- dhcp Al, (0001) face, t_film = 4.6 Å: r²SCAN work function 4.15 eV; vs measured: Al (phase not stated): work function 4.28 eV (electrode, literature value used for barrier calculation)
- L12 VPt3, (1 1 1) face, t_film = 13.6 Å: r²SCAN work function 5.18 eV
- CuCrSe2 (R3m), (11-20) surface, 3.6 Å film: PBE work function 4.63 eV
- C40 NbGe2, (0001) face, t_film = 6.8 Å: PBE+rVV10L work function 4.30 eV
- Ti3NbN4 (P4/mmm), (110) surface, 8.6 Å film: PBEsol work function 2.90 eV
- TiW2 (Fmmm), (100) surface, 4.8 Å film: PBEsol work function 3.71 eV
- rock salt LaSe, (0 0 1) face, t_film = 12.2 Å: PBE work function 2.49 eV
- BiSb3Se3Te3, neutral antisite Se on the Sb sublattice (next to 1 Se and 5 Te) in a sheet, calculated in a cell of 20 atoms: HSE06 (remark: doubtful: a missing or small moment may come from starting with too little spin, or none) work function 5.64 eV
- Li2CaSi (P4/mmm, #123), (1 1 0) face, t_film = 10.0 Å: PBEsol+D3(BJ) work function 3.21 eV
- TiTaNbC3 (P3m1, #156), (11-20) face, t_film = 9.3 Å: LDA work function 4.17 eV
- Cu3Se2 (P-421m), (100) surface, 6.2 Å film: PBEsol work function 5.39 eV
- NbAs (I41md), (110) surface, 4.9 Å film: PBEsol work function 4.71 eV
- Sc2Pt3Si2 (Pbam, #55), (0 1 0) face, t_film = 8.7 Å: PBEsol work function 3.81 eV
- SrCo2As2 (I4/mmm, #139), (1 0 1) face, t_film = 11.1 Å: PBEsol work function 4.31 eV
- FePt2Ni (P4/mmm, #123), (1 1 0) face, t_film = 7.7 Å: LDA work function 5.26 eV
- full-Heusler MnRh2Sn, (1 1 0) face, t_film = 4.4 Å: r²SCAN work function 4.56 eV
- ordered NiGe0.5Si0.5 (P21/m, #11), (0 0 1) face, t_film = 5.8 Å: PBE work function 4.34 eV
- MnSb (P63/mmc), (10-10) surface, 13.8 Å film: vdW-DF2 work function 4.63 eV
- rock salt InN, (0 0 1) face, t_film = 7.0 Å: WC work function 4.35 eV
- ZrGeTe (P4/nmm, #129), (1 0 0) face, t_film = 7.8 Å: LAK (remark: doubtful) work function 4.26 eV
- NiSi, (001) surface slab, approximately 8 Å thick: r²SCAN work function 4.59 eV
- WPb2 (P6222), (0001) surface, 7.6 Å film: LDA work function 4.30 eV
- ordered Sn0.5Ge0.5 (R-3m, #166), (0001) face, 21.2-Å-thick slab passivated with hydrogen: PBEsol work function 4.44 eV
- Cr2VAs2I2 (C2/m, #12), (0 0 1) face, t_film = 18.4 Å: PBEsol work function 4.01 eV